DFT results

Within GGA-PBE, alpha-MnAs (P63/mmc) is found to have a DOS near E$_{F}$ (about ±0.2 eV) of 0.677 states/eV per atom, an avg. Fermi velocity v$_{F}$ of 3.406 10⁵ m/s, a spin polarization near the Fermi level of -20.06 % and a max. atomic spin moment m$_{s}$ of 2.898 μ_B. Experimentally, MnAs (P63/mmc) has an ordered moment of 3.4 μB (NiAs type, for Mn).
Within GGA-PBEsol, Cu$_{2}$Hg$_{2}$N (P4/mmm) (remark: doubtful: it relaxed to a cell whose proportions differ from the given one's by over 8%) is found to have a DOS near E$_{F}$ (about ±0.2 eV) of 0.308 states/eV per atom.
WMoN2 (Pmm2) (-1% uniaxial strain along [001]) was studied in GGA-PBE, where its longest W bond length in the first coordination shell equals 2.199 angstrom and its mean ε$_{trans}$ equals 0.228 %.
Within GGA-PBE, Sr2TiNbO6 (P4/mmm) (-1.6% uniaxial strain along [100]) is found to have a DOS near E$_{F}$ (about ±0.2 eV) of 0.201 states/eV per atom, a strain energy E$_{s}$ of 3.337 meV/atom and an axial stress under uniaxial loading (tensile positive) of -5.071 GPa.
Within rVV10, CdO$_{2}$Sn (P4/nmm) (under 1 GPa) is found to have a lattice parameter along the a axis of 4.077 angstrom, a lattice constant c of 7.976 angstrom, a D$_{calc}$ of 6.592 g/cm^3, an average distance from each atom to its closest neighbor of 2.250 angstrom, a shortest center-to-vertex distance in the O coordination polyhedron of 2.231 angstrom and a longest O bond length in the first coordination shell of 2.308 angstrom.
HgMn$_{5}$Se$_{2}$Te$_{4}$ (P3m1) was studied in PET-OMat-S (machine-learned potential), where its formation energy per atom equals -0.2 eV atom⁻¹.
AlAsB$_{3}$N$_{3}$ (Pmm2) was studied in PBE+D3(BJ), where its electron effective mass m* equals 0.55 mₑ.
Within GGA-PBEsol, Al$_{2}$Ga$_{3}$N$_{6}$Sc (P31m) ((0001) in-plane biaxial strain of -0.5%) is found to have a calculated electronic band gap of 2.8 eV.